Computed values

According to HSE06 + Boltzmann transport with a constant relaxation time, A15 Zr$_{3}$Au (Pm-3n, cubic) (cell and coordinates from the r²SCAN meta-GGA) (remark: the same calculation in r2SCAN missed its lab check on Hall coefficients for a constant mean free path; the mean Hall coefficient's sign depends on the scattering that is assumed) has an ordinary R$_{H}$ (295 K, B → 0) of -1.28 ×10⁻¹⁰ m³/C.

According to r²SCAN+SOC + Boltzmann transport with a constant mean free path, FeB-type YPt (Pnma) (r2SCAN structure, axes b < c < a) (remark: the same calculation in r2SCAN missed its lab check; a component's sign depends on the scattering that is assumed) has an ordinary low-field Hall coefficient R$_{H}$ for B ∥ a at 295 K (negative for electrons) of 1.85 ×10⁻¹⁰ m³/C, an ordinary Hall coefficient R$_{0}$ at 295 K in a weak field parallel to b (negative for electron-like carriers) of -2.74 ×10⁻¹⁰ m³/C, a weak-field ordinary Hall constant at 295 K for a c-axis field (positive if hole-like) of 0.685 ×10⁻¹⁰ m³/C and an ordinary R$_{H}$ at 295 K (low-field limit, directional average, negative if electron-like) of -0.068 ×10⁻¹⁰ m³/C.

At the HSE06 + Boltzmann transport with a constant mean free path level, LaCu2 (P6/mmm) (r2SCAN structure) (remark: the same calculation in r2SCAN missed its lab check; the mean Hall coefficient's sign depends on the scattering that is assumed) shows an ordinary low-field Hall coefficient R$_{H}$ for B ∥ a at 295 K (negative for electrons) of 0.203 ×10⁻¹⁰ m³/C, a weak-field ordinary Hall constant at 295 K for a c-axis field (positive if hole-like) of -0.212 ×10⁻¹⁰ m³/C and an ordinary R$_{H}$ at 295 K (low-field limit, directional average, negative if electron-like) of 0.065 ×10⁻¹⁰ m³/C.

At the LAK + Boltzmann transport with a constant mean free path level, Ca$_{2}$In (Pnma, orthorhombic) (crystal structure from r2SCAN, cell edges b, a, c in order of increasing length) (remark: the same calculation in r2SCAN missed its lab check) shows an ordinary low-field Hall coefficient R$_{H}$ for B ∥ a at 295 K (negative for electrons) of -2.80 ×10⁻¹⁰ m³/C, an ordinary Hall coefficient R$_{0}$ at 295 K in a weak field parallel to b (negative for electron-like carriers) of -6.17 ×10⁻¹⁰ m³/C, a weak-field ordinary Hall constant at 295 K for a c-axis field (positive if hole-like) of -0.697 ×10⁻¹⁰ m³/C and an ordinary R$_{H}$ at 295 K (low-field limit, directional average, negative if electron-like) of -3.22 ×10⁻¹⁰ m³/C.

At the r²SCAN + Boltzmann transport with a constant mean free path level, LaPd$_{2}$Ga (Pnma, orthorhombic) (r2SCAN-relaxed structure, c < b < a) (remark: this method missed its lab check; a component's sign depends on the scattering that is assumed; the bands' parts of the mean Hall coefficient nearly cancel, so unequal scattering could change even its sign) shows an ordinary low-field Hall coefficient R$_{H}$ for B ∥ a at 295 K (negative for electrons) of 5.75 ×10⁻¹⁰ m³/C, an ordinary Hall coefficient R$_{0}$ at 295 K in a weak field parallel to b (negative for electron-like carriers) of -1.91 ×10⁻¹⁰ m³/C, a weak-field ordinary Hall constant at 295 K for a c-axis field (positive if hole-like) of 0.828 ×10⁻¹⁰ m³/C and an ordinary R$_{H}$ at 295 K (low-field limit, directional average, negative if electron-like) of 1.56 ×10⁻¹⁰ m³/C.

At the r²SCAN+SOC + Boltzmann transport with a constant relaxation time level, CaZnSn (P6$_{3}$/mmc, hexagonal) (cell and coordinates from the r²SCAN meta-GGA) (remark: the same calculation in r2SCAN missed its lab check on Hall coefficients for a constant mean free path; the mean Hall coefficient's sign depends on the scattering that is assumed; so anisotropic that a polycrystal's value can lie far from the mean) shows an ordinary low-field Hall coefficient R$_{H}$ for B ∥ a at 295 K (negative for electrons) of 73.8 ×10⁻¹⁰ m³/C, a weak-field ordinary Hall constant at 295 K for a c-axis field (positive if hole-like) of 83.4 ×10⁻¹⁰ m³/C and an ordinary R$_{H}$ at 295 K (low-field limit, directional average, negative if electron-like) of 77.0 ×10⁻¹⁰ m³/C.

According to r²SCAN+SOC + Boltzmann transport with a constant relaxation time, Y4RuCd (F-43m) (r2SCAN structure) (remark: the same calculation in r2SCAN missed its lab check on Hall coefficients for a constant mean free path) has an ordinary R$_{H}$ (295 K, B → 0) of 4.83 ×10⁻¹⁰ m³/C.

At the r²SCAN + Boltzmann transport with a constant relaxation time level, Ta4N5 (I4/m) (r2SCAN structure) (remark: this method missed its lab check on Hall coefficients for a constant mean free path; so anisotropic that a polycrystal's value can lie far from the mean) shows an ordinary low-field Hall coefficient R$_{H}$ for B ∥ a at 295 K (negative for electrons) of -1.34 ×10⁻¹⁰ m³/C, a weak-field ordinary Hall constant at 295 K for a c-axis field (positive if hole-like) of -8.09 ×10⁻¹⁰ m³/C and an ordinary R$_{H}$ at 295 K (low-field limit, directional average, negative if electron-like) of -3.59 ×10⁻¹⁰ m³/C.

According to PBEsol + Boltzmann transport with a constant mean free path, BaZnPb (P63/mmc) (r2SCAN structure) (remark: the same calculation in r2SCAN missed its lab check; a component's sign depends on the scattering that is assumed; so anisotropic that a polycrystal's value can lie far from the mean) has an ordinary low-field Hall coefficient R$_{H}$ for B ∥ a at 295 K (negative for electrons) of -44.6 ×10⁻¹⁰ m³/C, a weak-field ordinary Hall constant at 295 K for a c-axis field (positive if hole-like) of -47.8 ×10⁻¹⁰ m³/C and an ordinary R$_{H}$ at 295 K (low-field limit, directional average, negative if electron-like) of -45.6 ×10⁻¹⁰ m³/C.

According to LAK + Boltzmann transport with a constant relaxation time, Hf$_{5}$Ir$_{3}$ (P6$_{3}$/mcm, hexagonal) (cell and coordinates from the r²SCAN meta-GGA) (remark: the same calculation in r2SCAN missed its lab check on Hall coefficients for a constant mean free path; so anisotropic that a polycrystal's value can lie far from the mean) has an ordinary low-field Hall coefficient R$_{H}$ for B ∥ a at 295 K (negative for electrons) of -3.34 ×10⁻¹⁰ m³/C, a weak-field ordinary Hall constant at 295 K for a c-axis field (positive if hole-like) of -24.7 ×10⁻¹⁰ m³/C and an ordinary R$_{H}$ at 295 K (low-field limit, directional average, negative if electron-like) of -10.5 ×10⁻¹⁰ m³/C.

At the PBEsol + Boltzmann transport with a constant relaxation time level, LuPtGe (Pnma, orthorhombic) (crystal structure from r2SCAN, cell edges b, a, c in order of increasing length) (remark: the same calculation in r2SCAN missed its lab check on Hall coefficients for a constant mean free path; so anisotropic that a polycrystal's value can lie far from the mean) shows an ordinary low-field Hall coefficient R$_{H}$ for B ∥ a at 295 K (negative for electrons) of 7.05 ×10⁻¹⁰ m³/C, an ordinary Hall coefficient R$_{0}$ at 295 K in a weak field parallel to b (negative for electron-like carriers) of 0.987 ×10⁻¹⁰ m³/C, a weak-field ordinary Hall constant at 295 K for a c-axis field (positive if hole-like) of 3.24 ×10⁻¹⁰ m³/C and an ordinary R$_{H}$ at 295 K (low-field limit, directional average, negative if electron-like) of 3.76 ×10⁻¹⁰ m³/C.

At the r²SCAN + Boltzmann transport with a constant relaxation time level, CsHgBr$_{3}$ (Pm-3m, cubic) (cell and coordinates from the r²SCAN meta-GGA) (remark: this method missed its lab check on Hall coefficients for a constant mean free path; without dispersion, so weakly bound layers or chains may lie too far apart; the mean Hall coefficient's sign depends on the scattering that is assumed) shows an ordinary R$_{H}$ (295 K, B → 0) of -146 ×10⁻¹⁰ m³/C.

At the r²SCAN + Boltzmann transport with electron-phonon scattering level, B2 MgAg (Pm-3m, cubic) (remark: this method missed its lab check on Hall coefficients for a constant mean free path) shows an ordinary R$_{H}$ (295 K, B → 0) of 0.383 ×10⁻¹⁰ m³/C and a 295 K carrier Hall mobility (phonon scattering only) of 10 cm² V⁻¹ s⁻¹.

According to r²SCAN+SOC + Boltzmann transport with a constant mean free path, MAX-phase Mo$_{2}$GaC (cell and coordinates from the r²SCAN meta-GGA) (remark: the same calculation in r2SCAN missed its lab check; the mean Hall coefficient's sign depends on the scattering that is assumed; so anisotropic that a polycrystal's value can lie far from the mean) has an ordinary low-field Hall coefficient R$_{H}$ for B ∥ a at 295 K (negative for electrons) of -0.846 ×10⁻¹⁰ m³/C, a weak-field ordinary Hall constant at 295 K for a c-axis field (positive if hole-like) of 0.388 ×10⁻¹⁰ m³/C and an ordinary R$_{H}$ at 295 K (low-field limit, directional average, negative if electron-like) of -0.435 ×10⁻¹⁰ m³/C.

According to r²SCAN+SOC + Boltzmann transport with a constant mean free path, YPdSn (Pnma, orthorhombic) (crystal structure from r2SCAN, cell edges b, a, c in order of increasing length) (remark: the same calculation in r2SCAN missed its lab check; a component's sign depends on the scattering that is assumed) has an ordinary low-field Hall coefficient R$_{H}$ for B ∥ a at 295 K (negative for electrons) of 5.75 ×10⁻¹⁰ m³/C, an ordinary Hall coefficient R$_{0}$ at 295 K in a weak field parallel to b (negative for electron-like carriers) of -0.148 ×10⁻¹⁰ m³/C, a weak-field ordinary Hall constant at 295 K for a c-axis field (positive if hole-like) of 2.49 ×10⁻¹⁰ m³/C and an ordinary R$_{H}$ at 295 K (low-field limit, directional average, negative if electron-like) of 2.70 ×10⁻¹⁰ m³/C.

At the r²SCAN + Boltzmann transport with a constant relaxation time level, La$_{3}$Sn$_{5}$ (Cmcm, orthorhombic) (crystal structure from r2SCAN, cell edges b, a, c in order of increasing length) (remark: this method missed its lab check on Hall coefficients for a constant mean free path) shows an ordinary low-field Hall coefficient R$_{H}$ for B ∥ a at 295 K (negative for electrons) of -7.42 ×10⁻¹⁰ m³/C, an ordinary Hall coefficient R$_{0}$ at 295 K in a weak field parallel to b (negative for electron-like carriers) of -11.9 ×10⁻¹⁰ m³/C, a weak-field ordinary Hall constant at 295 K for a c-axis field (positive if hole-like) of -5.25 ×10⁻¹⁰ m³/C and an ordinary R$_{H}$ at 295 K (low-field limit, directional average, negative if electron-like) of -8.17 ×10⁻¹⁰ m³/C.

According to LAK + Boltzmann transport with a constant relaxation time, Rb$_{5}$Cd$_{2}$Tl$_{11}$ (Amm2, orthorhombic) (r²SCAN geometry, a < c < b setting) (remark: the same calculation in r2SCAN missed its lab check on Hall coefficients for a constant mean free path; may not be converged; so anisotropic that a polycrystal's value can lie far from the mean) has an ordinary low-field Hall coefficient R$_{H}$ for B ∥ a at 295 K (negative for electrons) of 83.4 ×10⁻¹⁰ m³/C, an ordinary Hall coefficient R$_{0}$ at 295 K in a weak field parallel to b (negative for electron-like carriers) of 34.6 ×10⁻¹⁰ m³/C, a weak-field ordinary Hall constant at 295 K for a c-axis field (positive if hole-like) of 43.5 ×10⁻¹⁰ m³/C and an ordinary R$_{H}$ at 295 K (low-field limit, directional average, negative if electron-like) of 53.8 ×10⁻¹⁰ m³/C.

According to HSE06 + Boltzmann transport with a constant relaxation time, Ca$_{2}$Ag$_{7}$ (Cmcm, orthorhombic) (crystal structure from r2SCAN, cell edges b, a, c in order of increasing length) (remark: the same calculation in r2SCAN missed its lab check on Hall coefficients for a constant mean free path) has an ordinary low-field Hall coefficient R$_{H}$ for B ∥ a at 295 K (negative for electrons) of 2.31 ×10⁻¹⁰ m³/C, an ordinary Hall coefficient R$_{0}$ at 295 K in a weak field parallel to b (negative for electron-like carriers) of 1.15 ×10⁻¹⁰ m³/C, a weak-field ordinary Hall constant at 295 K for a c-axis field (positive if hole-like) of 3.95 ×10⁻¹⁰ m³/C and an ordinary R$_{H}$ at 295 K (low-field limit, directional average, negative if electron-like) of 2.47 ×10⁻¹⁰ m³/C.

According to HSE06 + Boltzmann transport with a constant mean free path, LaRhGe$_{3}$ (I4mm, tetragonal) (cell and coordinates from the r²SCAN meta-GGA) (remark: the same calculation in r2SCAN missed its lab check) has an ordinary low-field Hall coefficient R$_{H}$ for B ∥ a at 295 K (negative for electrons) of 0.535 ×10⁻¹⁰ m³/C, a weak-field ordinary Hall constant at 295 K for a c-axis field (positive if hole-like) of 2.83 ×10⁻¹⁰ m³/C and an ordinary R$_{H}$ at 295 K (low-field limit, directional average, negative if electron-like) of 1.30 ×10⁻¹⁰ m³/C.

According to r²SCAN + Boltzmann transport with a constant relaxation time, Os2B3 (P63/mmc) (r2SCAN structure) (remark: this method missed its lab check on Hall coefficients for a constant mean free path) has an ordinary low-field Hall coefficient R$_{H}$ for B ∥ a at 295 K (negative for electrons) of 4.28 ×10⁻¹⁰ m³/C, a weak-field ordinary Hall constant at 295 K for a c-axis field (positive if hole-like) of -0.790 ×10⁻¹⁰ m³/C and an ordinary R$_{H}$ at 295 K (low-field limit, directional average, negative if electron-like) of 2.59 ×10⁻¹⁰ m³/C.

According to LAK + Boltzmann transport with a constant relaxation time, NbO (Pm-3m) (r2SCAN structure) (remark: the same calculation in r2SCAN missed its lab check on Hall coefficients for a constant mean free path; the mean Hall coefficient's sign depends on the scattering that is assumed) has an ordinary R$_{H}$ (295 K, B → 0) of 0.296 ×10⁻¹⁰ m³/C.

At the r²SCAN + Boltzmann transport with a constant relaxation time level, Zr$_{6}$CoAs$_{2}$ (P-62m, hexagonal) (cell and coordinates from the r²SCAN meta-GGA) (remark: this method missed its lab check on Hall coefficients for a constant mean free path; so anisotropic that a polycrystal's value can lie far from the mean) shows an ordinary low-field Hall coefficient R$_{H}$ for B ∥ a at 295 K (negative for electrons) of -1.56 ×10⁻¹⁰ m³/C, a weak-field ordinary Hall constant at 295 K for a c-axis field (positive if hole-like) of 4.40 ×10⁻¹⁰ m³/C and an ordinary R$_{H}$ at 295 K (low-field limit, directional average, negative if electron-like) of 0.428 ×10⁻¹⁰ m³/C.

According to PBEsol + Boltzmann transport with a constant relaxation time, cubic ZrC (cell and coordinates from the r²SCAN meta-GGA) (remark: the same calculation in r2SCAN missed its lab check on Hall coefficients for a constant mean free path; the mean Hall coefficient's sign depends on the scattering that is assumed) has an ordinary R$_{H}$ (295 K, B → 0) of -0.203 ×10⁻¹⁰ m³/C.

At the LAK + Boltzmann transport with a constant relaxation time level, Rh$_{3}$Ga$_{5}$ (P-1, triclinic) (r2SCAN-optimized geometry with lattice parameters a < b < c) (remark: the same calculation in r2SCAN missed its lab check on Hall coefficients for a constant mean free path; a component's sign depends on the scattering that is assumed) shows an ordinary R$_{H}$ at 295 K (low-field limit, directional average, negative if electron-like) of 27.2 ×10⁻¹⁰ m³/C.

According to PBEsol + Boltzmann transport with a constant mean free path, YNiGa$_{4}$ (Cmcm, orthorhombic) (r²SCAN geometry, a < c < b setting) (remark: the same calculation in r2SCAN missed its lab check) has an ordinary low-field Hall coefficient R$_{H}$ for B ∥ a at 295 K (negative for electrons) of 0.427 ×10⁻¹⁰ m³/C, an ordinary Hall coefficient R$_{0}$ at 295 K in a weak field parallel to b (negative for electron-like carriers) of 3.00 ×10⁻¹⁰ m³/C, a weak-field ordinary Hall constant at 295 K for a c-axis field (positive if hole-like) of 3.12 ×10⁻¹⁰ m³/C and an ordinary R$_{H}$ at 295 K (low-field limit, directional average, negative if electron-like) of 2.18 ×10⁻¹⁰ m³/C.

According to LAK + Boltzmann transport with a constant relaxation time, Li$_{2}$Ga (Cmcm, orthorhombic) (r²SCAN geometry, c < a < b setting) (remark: the same calculation in r2SCAN missed its lab check on Hall coefficients for a constant mean free path; a component's sign depends on the scattering that is assumed) has an ordinary low-field Hall coefficient R$_{H}$ for B ∥ a at 295 K (negative for electrons) of 1.47 ×10⁻¹⁰ m³/C, an ordinary Hall coefficient R$_{0}$ at 295 K in a weak field parallel to b (negative for electron-like carriers) of 0.340 ×10⁻¹⁰ m³/C, a weak-field ordinary Hall constant at 295 K for a c-axis field (positive if hole-like) of 0.393 ×10⁻¹⁰ m³/C and an ordinary R$_{H}$ at 295 K (low-field limit, directional average, negative if electron-like) of 0.736 ×10⁻¹⁰ m³/C.

According to PBEsol + Boltzmann transport with a constant mean free path, ScOs2 (P63/mmc) (r2SCAN structure) (remark: the same calculation in r2SCAN missed its lab check; a component's sign depends on the scattering that is assumed; so anisotropic that a polycrystal's value can lie far from the mean) has an ordinary low-field Hall coefficient R$_{H}$ for B ∥ a at 295 K (negative for electrons) of 1.31 ×10⁻¹⁰ m³/C, a weak-field ordinary Hall constant at 295 K for a c-axis field (positive if hole-like) of 1.23 ×10⁻¹⁰ m³/C and an ordinary R$_{H}$ at 295 K (low-field limit, directional average, negative if electron-like) of 1.28 ×10⁻¹⁰ m³/C.

According to LAK + Boltzmann transport with a constant relaxation time, NbRuB (Pmma) (r2SCAN structure, axes b < c < a) (remark: the same calculation in r2SCAN missed its lab check on Hall coefficients for a constant mean free path; a component's sign depends on the scattering that is assumed; so anisotropic that a polycrystal's value can lie far from the mean) has an ordinary low-field Hall coefficient R$_{H}$ for B ∥ a at 295 K (negative for electrons) of 1.08 ×10⁻¹⁰ m³/C, an ordinary Hall coefficient R$_{0}$ at 295 K in a weak field parallel to b (negative for electron-like carriers) of -10.1 ×10⁻¹⁰ m³/C, a weak-field ordinary Hall constant at 295 K for a c-axis field (positive if hole-like) of -2.78 ×10⁻¹⁰ m³/C and an ordinary R$_{H}$ at 295 K (low-field limit, directional average, negative if electron-like) of -3.93 ×10⁻¹⁰ m³/C.

At the HSE06 + Boltzmann transport with a constant mean free path level, InBi (P4/nmm, tetragonal) (cell and coordinates from the r²SCAN meta-GGA) (remark: the same calculation in r2SCAN missed its lab check; without dispersion, so weakly bound layers or chains may lie too far apart; the mean Hall coefficient's sign depends on the scattering that is assumed) shows an ordinary low-field Hall coefficient R$_{H}$ for B ∥ a at 295 K (negative for electrons) of 2.20 ×10⁻¹⁰ m³/C, a weak-field ordinary Hall constant at 295 K for a c-axis field (positive if hole-like) of 11.0 ×10⁻¹⁰ m³/C and an ordinary R$_{H}$ at 295 K (low-field limit, directional average, negative if electron-like) of 5.14 ×10⁻¹⁰ m³/C.

At the HSE06 + Boltzmann transport with a constant mean free path level, YRu$_{2}$Ge$_{2}$ (I4/mmm, tetragonal) (cell and coordinates from the r²SCAN meta-GGA) (remark: the same calculation in r2SCAN missed its lab check) shows an ordinary low-field Hall coefficient R$_{H}$ for B ∥ a at 295 K (negative for electrons) of 2.92 ×10⁻¹⁰ m³/C, a weak-field ordinary Hall constant at 295 K for a c-axis field (positive if hole-like) of -0.718 ×10⁻¹⁰ m³/C and an ordinary R$_{H}$ at 295 K (low-field limit, directional average, negative if electron-like) of 1.71 ×10⁻¹⁰ m³/C.

At the PBEsol + Boltzmann transport with a constant relaxation time level, W$_{5}$Si$_{3}$ (I4/mcm, tetragonal) (cell and coordinates from the r²SCAN meta-GGA) (remark: the same calculation in r2SCAN missed its lab check on Hall coefficients for a constant mean free path; a component's sign depends on the scattering that is assumed) shows an ordinary low-field Hall coefficient R$_{H}$ for B ∥ a at 295 K (negative for electrons) of -2.97 ×10⁻¹⁰ m³/C, a weak-field ordinary Hall constant at 295 K for a c-axis field (positive if hole-like) of 0.457 ×10⁻¹⁰ m³/C and an ordinary R$_{H}$ at 295 K (low-field limit, directional average, negative if electron-like) of -1.83 ×10⁻¹⁰ m³/C.

According to LAK + Boltzmann transport with a constant relaxation time, BaMg$_{4}$Si$_{3}$ (P4/mmm, tetragonal) (cell and coordinates from the r²SCAN meta-GGA) (remark: the same calculation in r2SCAN missed its lab check on Hall coefficients for a constant mean free path; its Fermi surface is small, so slight doping could change this greatly) has an ordinary low-field Hall coefficient R$_{H}$ for B ∥ a at 295 K (negative for electrons) of 153 ×10⁻¹⁰ m³/C, a weak-field ordinary Hall constant at 295 K for a c-axis field (positive if hole-like) of -243 ×10⁻¹⁰ m³/C and an ordinary R$_{H}$ at 295 K (low-field limit, directional average, negative if electron-like) of 21.1 ×10⁻¹⁰ m³/C.